Crystal; Symmetry; Theory; Result
GdOBr; P4/nmm; HSE06; computed smallest direct gap 5.56 eV
K2Ag2TeSe4; C2/m, #12; HSE06; "computed smallest direct gap 0.41 eV; computed Eg^SOC 0.16 eV; computed direct gap Eg,dir with spin-orbit coupling included 0.35 eV"